First-principles data

SiGeCO6 (P2)
functional: revPBE+D3(BJ)
remark: doubtful: it includes the strain energy of another functional's geometry
mixing enthalpy with respect to C222 Si2GeO6 and C222 GeC2O6: -26.95 meV atom⁻¹